DFT results

With PBEsol, we obtain for ordered Mg0.5Cd0.5SiP2 (I-4) a θ_D from the mean sound velocity of 409.5 K.